According to DFT-PBEsol, rubidium iron arsenide (RbFe2As2) (I4/mmm) has a net magnetic moment μ of 0.29 μ_B/atom.
According to DFT-PBE, the (1 0 0) facet of zirconium titanium cobalt silicide (ZrTiCoSi2) (I-4m2) (5.7-Å-thick slab) has a net magnetic moment μ of 0.21 μ_B/atom.
According to DFT-r2SCAN, the (11-20) facet of intermetallic CoRu (R-3m) (9.0-Å-thick slab) has a net magnetic moment μ of 1.09 μ_B/atom.
At the AM05 level, ordered Mn3Al0.5Ga0.5C (Fm-3m) shows a net magnetic moment μ of 0.81 μ_B/atom.
At the SCAN level, CrVO4-type ferric vanadate (remark: not the ground state) shows a net magnetic moment μ of 0.83 μ_B/atom.
According to DFT-PBEsol, the (100) surface of VNbO4 (P-421m) (9.4 Å film) has a net magnetic moment μ of 0.33 μ_B/atom.
At the DFT-PBEsol level, the (0 1 0) facet of VGeSn (Fdd2) (4.5-Å-thick slab) shows a net magnetic moment μ of 0.00 μ_B/atom.
According to DFT-PBEsol, intermetallic CoAg (P-6m2) has a net magnetic moment μ of 0.84 μ_B/atom.
At the DFT (LDA) level, Zr2SnMoTe8 (P2/m) (remark: not the ground state) shows a net magnetic moment μ of 0.00 μ_B/atom.
According to DFT-PBEsol, the (1 0 0) facet of intermetallic TiMn2Sn (Ama2) (6.6-Å-thick slab) has a net magnetic moment μ of 0.79 μ_B/atom.
At the DFT-HSE06 level, a free-standing 2D crystal of H2NiO2 (P-3m1) (3L) shows a net magnetic moment μ of 0.40 μ_B/atom.
According to DFT-PBEsol, W2CoIr3 (R-3m) (remark: not the ground state) has a net magnetic moment μ of 0.22 μ_B/atom.
At the DFT-PBEsol level, a (0001)-oriented slab of intermetallic RhPd2 (roughly 14 Å in thickness, a {111} face of the cubic parent, outermost palladium substituted with nickel) shows a net magnetic moment μ of 0.55 μ_B/atom.
At the DFT-PBEsol level, a (001)-oriented slab of manganese(II) oxide (approximately 11 Å thick) (remark: not the ground state) shows a net magnetic moment μ of 2.35 μ_B/atom.
At the DFT-PBEsol level, the (11-20) facet of gadolinium zinc silicide (GdZnSi) (P-6m2) (10.2-Å-thick slab) shows a net magnetic moment μ of 2.41 μ_B/atom.
At the DFT-PBEsol level, titanium vanadium oxide (TiVO4) (Pnc2) shows a net magnetic moment μ of 0.17 μ_B/atom.
Experiment gives EuS (Fm-3m) a saturation moment per atom of 3.4 μB (extrapolated to 0 K). At the PW91 level, EuS (Fm-3m) shows a net magnetic moment μ of 3.46 μ_B/atom.
At the DFT-PBEsol level, the (0001) surface of D019 Fe3Ga (P63/mmc) (4.1 Å film) shows a net magnetic moment μ of 1.80 μ_B/atom.
According to DFT-PBEsol, the (1 0 0) facet of C38-type manganese aluminum germanide (5.8-Å-thick slab) has a net magnetic moment μ of 0.75 μ_B/atom.
At the DFT-PBE level, the (1 0 1) facet of tetrataenite (FeNi) (16.5-Å-thick slab) shows a net magnetic moment μ of 1.66 μ_B/atom.
According to DFT-PBE, the (100) surface of Co3NiCu2 (C2/m) (4.1 Å film) has a net magnetic moment μ of 1.04 μ_B/atom.
At the DFT-PBE level, the (1 1 0) facet of L10 GaMn (P4/mmm) (5.8-Å-thick slab) shows a net magnetic moment μ of 1.51 μ_B/atom.
At the DFT (LDA) level, the (0001) facet of intermetallic Mn3Sn (P63/mmc) (8.5-Å-thick slab) shows a net magnetic moment μ of 1.38 μ_B/atom.
At the DFT-PBE level, the (11-20) facet of CrCuAsBr (R3m) (5.6-Å-thick slab) shows a net magnetic moment μ of 0.92 μ_B/atom.
According to DFT (LDA), the (0 0 1) facet of intermetallic Fe2CoNi (Cmcm) (8.2-Å-thick slab) has a net magnetic moment μ of 1.96 μ_B/atom.
According to DFT (LDA), a free-standing 2D crystal of orthorhombic chromium(II) iodide (2L) (remark: doubtful) has a net magnetic moment μ of 1.33 μ_B/atom.
At the DFT (LDA) level, iron cobalt oxide (FeCoO4) (P2/m) shows a net magnetic moment μ of 0.49 μ_B/atom.
At the DFT-PBEsol level, a (001)-oriented slab of chromium (approx. thickness 10 Å, Ni instead of the outermost Cr) (remark: doubtful) shows a net magnetic moment μ of 0.33 μ_B/atom.
According to DFT-PBE, the (0001) facet of hcp cobalt (P63/mmc) (17.8-Å-thick slab) has a net magnetic moment μ of 1.68 μ_B/atom.
According to rVV10, AuH4CoO4 (P-1) has a net magnetic moment μ of 0.18 μ_B/atom.
At the DFT-PBEsol level, a (110)-oriented slab of manganese telluride (approx. thickness 10 Å, Sn instead of the outermost Mn) shows a net magnetic moment μ of 1.20 μ_B/atom.
Experimentally, Ni3Pt (Pm-3m) has a saturation moment per atom of 0.38 μB (Cu3Au type (L1_2), ordered, annealed, ordered; extrapolated to 0 K). According to PW91, L12 Ni3Pt has a net magnetic moment μ of 0.61 μ_B/atom.